Task: estimate the DFT-LDA result for CaAl2Ge2 in P-3m1 (on the lattice of CaAl2Si2).
Answer: calculated band gap 0.00 eV

Q: What does HSEsol give for a sheet of Ge2SSe (+2% biaxial strain in its plane)?
A: The calculated band gap is 1.65 eV.